Computed values

| compound | system | method | remark | result |
|---|---|---|---|---|
| neutral Ne atom interacting with a neutral Au atom in vacuum | lowest-energy state found, with respect to the isolated atoms | scalar-relativistic CCSD(T) | not checked against measurements | interaction energy (1.3 Å apart) 23.89 eV; interaction energy (1.4 Å apart) 15.16 eV; interaction energy (1.5 Å apart) 9.704 eV; interaction energy (1.6 Å apart) 6.299 eV; interaction energy (1.8 Å apart) 2.806 eV; interaction energy (2 Å apart) 1.349 eV |
| neutral Cl atom interacting with a neutral Xe atom in vacuum | lowest-energy state found, with respect to the isolated atoms | scalar-relativistic CCSD(T) | not checked against measurements | interaction energy (0.4 Å apart) 2999.3 eV; interaction energy (0.45 Å apart) 2187.4 eV; interaction energy (0.5 Å apart) 1646.9 eV; interaction energy (0.6 Å apart) 975.7 eV; interaction energy (0.7 Å apart) 591.0 eV; interaction energy (0.8 Å apart) 380.3 eV |
| isolated neutral He–He diatomic system | lowest-energy state found, with respect to the isolated atoms | scalar-relativistic MP2 | the same calculation in r2SCAN missed its lab check on noble gases' repulsion below 80 eV | interaction energy (2.2 Å apart) 0.018 eV |
| neutral C atom interacting with a neutral Mg atom in vacuum | lowest-energy state found, with respect to the isolated atoms | scalar-relativistic Hartree-Fock | not checked against measurements | interaction energy (0.07 Å apart) 9413.2 eV; interaction energy (0.1 Å apart) 5606.5 eV; interaction energy (0.125 Å apart) 3936.6 eV; interaction energy (0.15 Å apart) 2899.6 eV; interaction energy (0.2 Å apart) 1753.7 eV; interaction energy (0.25 Å apart) 1169.8 eV |
| neutral Ne atom interacting with a neutral Se atom in vacuum | lowest-energy state found, with respect to the isolated atoms | scalar-relativistic MP2 | not checked against measurements | interaction energy (2.8 Å apart) 0.084 eV; interaction energy (3 Å apart) 0.033 eV |
| neutral V atom interacting with a neutral Y atom in vacuum | lowest-energy state found, with respect to the isolated atoms | scalar-relativistic MP2 | not checked against measurements | interaction energy (0.8 Å apart) 306.6 eV; interaction energy (0.9 Å apart) 183.9 eV; interaction energy (1 Å apart) 114.5 eV; interaction energy (1.1 Å apart) 70.59 eV; interaction energy (1.2 Å apart) 42.76 eV; interaction energy (2 Å apart) 0.332 eV |
| neutral Cr atom interacting with a neutral Ru atom in vacuum | lowest-energy state found, with respect to the isolated atoms | scalar-relativistic r2SCAN | not checked against measurements | interaction energy (1.2 Å apart) 32.44 eV; interaction energy (1.3 Å apart) 17.13 eV; interaction energy (1.4 Å apart) 8.060 eV; interaction energy (1.5 Å apart) 2.963 eV; interaction energy (1.6 Å apart) 0.285 eV; interaction energy (1.8 Å apart) -1.397 eV |
| an isolated pair of neutral S and Bi atoms | lowest electronic state found, relative to the separate atoms | scalar-relativistic MP2 | not checked against measurements; lacks spin-orbit coupling, which matters here | interaction energy (1 Å apart) 165.0 eV; interaction energy (1.1 Å apart) 109.5 eV; interaction energy (1.2 Å apart) 73.28 eV; interaction energy (1.3 Å apart) 48.70 eV; interaction energy (1.4 Å apart) 31.65 eV; interaction energy (1.5 Å apart) 19.76 eV |
| neutral Ru atom interacting with a neutral Lu atom in vacuum | lowest-energy state found, with respect to the isolated atoms | scalar-relativistic r2SCAN | not checked against measurements | interaction energy (0.35 Å apart) 10418.3 eV; interaction energy (0.4 Å apart) 7118.0 eV; interaction energy (0.45 Å apart) 4973.2 eV; interaction energy (0.5 Å apart) 3483.8 eV; interaction energy (0.6 Å apart) 1824.3 eV; interaction energy (0.7 Å apart) 1028.8 eV |
| neutral P atom interacting with a neutral Sr atom in vacuum | lowest-energy state found, with respect to the isolated atoms | scalar-relativistic ωB97M-V | not checked against measurements | interaction energy (0.2 Å apart) 10583.7 eV; interaction energy (0.25 Å apart) 6505.3 eV; interaction energy (0.3 Å apart) 4237.1 eV; interaction energy (0.35 Å apart) 2915.1 eV; interaction energy (0.4 Å apart) 2101.6 eV; interaction energy (0.45 Å apart) 1554.1 eV |
| neutral Y atom interacting with a neutral Hg atom in vacuum | lowest-energy state found, with respect to the isolated atoms | scalar-relativistic PBE0 | not checked against measurements | interaction energy (2.4 Å apart) 1.136 eV; interaction energy (2.6 Å apart) 0.347 eV; interaction energy (2.8 Å apart) -0.019 eV; interaction energy (3 Å apart) -0.169 eV |
| an isolated pair of neutral Ar and Rh atoms | lowest electronic state found, relative to the separate atoms | scalar-relativistic MP2 | not checked against measurements | interaction energy (2.2 Å apart) -0.100 eV; interaction energy (2.6 Å apart) 0.219 eV; interaction energy (2.8 Å apart) 0.114 eV; interaction energy (3 Å apart) 0.053 eV |
| an isolated pair of neutral Ca and Hg atoms | lowest electronic state found, relative to the separate atoms | scalar-relativistic PBE0 | not checked against measurements | interaction energy (0.3 Å apart) 9119.3 eV; interaction energy (0.35 Å apart) 6131.8 eV; interaction energy (0.4 Å apart) 4231.2 eV; interaction energy (0.45 Å apart) 2994.7 eV; interaction energy (0.5 Å apart) 2178.0 eV; interaction energy (0.6 Å apart) 1231.1 eV |
| neutral Mg atom interacting with a neutral Mn atom in vacuum | lowest-energy state found, with respect to the isolated atoms | scalar-relativistic PBE0 | not checked against measurements | interaction energy (1 Å apart) 61.87 eV; interaction energy (1.1 Å apart) 39.99 eV; interaction energy (1.2 Å apart) 26.61 eV; interaction energy (1.3 Å apart) 18.24 eV; interaction energy (1.4 Å apart) 12.85 eV; interaction energy (1.5 Å apart) 9.350 eV |
| neutral B atom interacting with a neutral K atom in vacuum | lowest-energy state found, with respect to the isolated atoms | scalar-relativistic CCSD(T) | not checked against measurements | interaction energy (0.7 Å apart) 116.7 eV; interaction energy (0.8 Å apart) 73.63 eV; interaction energy (0.9 Å apart) 46.26 eV; interaction energy (1 Å apart) 29.47 eV; interaction energy (1.1 Å apart) 19.30 eV; interaction energy (1.2 Å apart) 13.10 eV |
| neutral Ir atom interacting with a neutral Au atom in vacuum | lowest-energy state found, with respect to the isolated atoms | scalar-relativistic ωB97M-V | not checked against measurements; lacks spin-orbit coupling, which matters here | interaction energy (1.2 Å apart) 130.7 eV; interaction energy (1.3 Å apart) 83.49 eV; interaction energy (1.4 Å apart) 53.11 eV; interaction energy (1.5 Å apart) 33.48 eV; interaction energy (1.6 Å apart) 20.81 eV; interaction energy (1.8 Å apart) 7.204 eV |
| an isolated pair of neutral Ne and Cl atoms | lowest electronic state found, relative to the separate atoms | scalar-relativistic ωB97M-V | not checked against measurements | interaction energy (0.9 Å apart) 57.05 eV; interaction energy (1 Å apart) 36.93 eV; interaction energy (1.1 Å apart) 24.99 eV; interaction energy (1.2 Å apart) 17.54 eV; interaction energy (1.3 Å apart) 12.53 eV; interaction energy (1.4 Å apart) 8.922 eV |
| neutral C atom interacting with a neutral Ir atom in vacuum | lowest-energy state found, with respect to the isolated atoms | scalar-relativistic PBE0 | not checked against measurements; lacks spin-orbit coupling, which matters here | interaction energy (1.4 Å apart) -4.525 eV |
| neutral Ne atom interacting with a neutral As atom in vacuum | lowest-energy state found, with respect to the isolated atoms | scalar-relativistic r2SCAN | not checked against measurements | interaction energy (1.6 Å apart) 4.888 eV; interaction energy (1.8 Å apart) 3.085 eV; interaction energy (2 Å apart) 1.791 eV; interaction energy (2.2 Å apart) 0.955 eV; interaction energy (2.4 Å apart) 0.499 eV; interaction energy (2.6 Å apart) 0.253 eV |
| neutral Kr atom interacting with a neutral Ru atom in vacuum | lowest-energy state found, with respect to the isolated atoms | scalar-relativistic ωB97M-V | not checked against measurements | interaction energy (0.3 Å apart) 9728.6 eV; interaction energy (0.4 Å apart) 4607.8 eV; interaction energy (0.45 Å apart) 3298.4 eV; interaction energy (0.5 Å apart) 2349.4 eV; interaction energy (0.6 Å apart) 1285.8 eV; interaction energy (0.7 Å apart) 767.0 eV |
| neutral O atom interacting with a neutral Tl atom in vacuum | lowest-energy state found, with respect to the isolated atoms | scalar-relativistic ωB97M-V | not checked against measurements | interaction energy (0.5 Å apart) 1015.0 eV; interaction energy (0.6 Å apart) 563.4 eV; interaction energy (0.7 Å apart) 326.4 eV |
| an isolated pair of neutral Ga and Cs atoms | lowest electronic state found, relative to the separate atoms | scalar-relativistic ωB97M-V | not checked against measurements | interaction energy (0.7 Å apart) 810.2 eV; interaction energy (0.8 Å apart) 491.4 eV; interaction energy (0.9 Å apart) 302.0 eV; interaction energy (1 Å apart) 191.8 eV; interaction energy (1.1 Å apart) 126.5 eV; interaction energy (1.2 Å apart) 85.87 eV |
| neutral Ge atom interacting with a neutral Rb atom in vacuum | lowest-energy state found, with respect to the isolated atoms | scalar-relativistic r2SCAN | not checked against measurements | interaction energy (2.2 Å apart) 1.358 eV; interaction energy (2.4 Å apart) -0.139 eV; interaction energy (2.6 Å apart) -1.000 eV |
| neutral Li atom interacting with a neutral Ni atom in vacuum | lowest-energy state found, with respect to the isolated atoms | scalar-relativistic MP2 | not checked against measurements | interaction energy (0.3 Å apart) 713.4 eV; interaction energy (0.35 Å apart) 480.3 eV; interaction energy (0.4 Å apart) 336.6 eV; interaction energy (0.45 Å apart) 243.8 eV; interaction energy (0.5 Å apart) 181.0 eV; interaction energy (0.6 Å apart) 102.9 eV |
| neutral Cl atom interacting with a neutral Cd atom in vacuum | lowest-energy state found, with respect to the isolated atoms | scalar-relativistic MP2 | not checked against measurements | interaction energy (0.3 Å apart) 5770.0 eV; interaction energy (0.35 Å apart) 3970.0 eV; interaction energy (0.4 Å apart) 2773.9 eV; interaction energy (0.5 Å apart) 1482.4 eV; interaction energy (0.6 Å apart) 868.9 eV; interaction energy (0.7 Å apart) 522.1 eV |
| an isolated pair of neutral Nb and Pd atoms | lowest electronic state found, relative to the separate atoms | scalar-relativistic CCSD(T) | not checked against measurements | interaction energy (0.45 Å apart) 3744.0 eV; interaction energy (0.5 Å apart) 2726.5 eV; interaction energy (0.7 Å apart) 923.7 eV; interaction energy (0.8 Å apart) 542.3 eV; interaction energy (0.9 Å apart) 318.9 eV; interaction energy (1 Å apart) 191.4 eV |
| an isolated pair of neutral As and Hf atoms | lowest electronic state found, relative to the separate atoms | scalar-relativistic MP2 | not checked against measurements; lacks spin-orbit coupling, which matters here | interaction energy (1.8 Å apart) 1.457 eV; interaction energy (2 Å apart) -2.493 eV |
| neutral Li atom interacting with a neutral Cs atom in vacuum | lowest-energy state found, with respect to the isolated atoms | scalar-relativistic ωB97M-V | not checked against measurements | interaction energy (0.8 Å apart) 100.7 eV; interaction energy (0.9 Å apart) 68.82 eV; interaction energy (1 Å apart) 48.60 eV; interaction energy (1.1 Å apart) 34.95 eV; interaction energy (1.2 Å apart) 25.28 eV; interaction energy (1.3 Å apart) 18.28 eV |
| an isolated pair of neutral P and K atoms | lowest electronic state found, relative to the separate atoms | scalar-relativistic ωB97M-V | not checked against measurements | interaction energy (1.6 Å apart) 6.832 eV; interaction energy (1.8 Å apart) 3.249 eV; interaction energy (2 Å apart) 1.478 eV; interaction energy (2.2 Å apart) 0.331 eV; interaction energy (2.4 Å apart) -0.576 eV; interaction energy (2.6 Å apart) -1.063 eV |
| neutral Ni atom interacting with a neutral Cs atom in vacuum | lowest-energy state found, with respect to the isolated atoms | scalar-relativistic MP2 | not checked against measurements | interaction energy (0.45 Å apart) 3114.1 eV; interaction energy (0.6 Å apart) 1213.7 eV; interaction energy (0.7 Å apart) 715.3 eV; interaction energy (0.8 Å apart) 429.6 eV; interaction energy (0.9 Å apart) 256.9 eV; interaction energy (1 Å apart) 154.9 eV |
| an isolated pair of neutral Li and Ar atoms | lowest electronic state found, relative to the separate atoms | scalar-relativistic CCSD(T) | not checked against measurements | interaction energy (0.6 Å apart) 110.9 eV; interaction energy (0.7 Å apart) 74.13 eV; interaction energy (0.8 Å apart) 52.30 eV; interaction energy (0.9 Å apart) 37.17 eV; interaction energy (1 Å apart) 25.95 eV; interaction energy (1.1 Å apart) 17.77 eV |
| an isolated pair of neutral Ca and Tc atoms | lowest electronic state found, relative to the separate atoms | scalar-relativistic CCSD(T) | not checked against measurements | interaction energy (1.3 Å apart) 29.83 eV; interaction energy (1.4 Å apart) 18.54 eV; interaction energy (1.5 Å apart) 11.33 eV; interaction energy (1.6 Å apart) 6.878 eV; interaction energy (2.2 Å apart) 0.307 eV |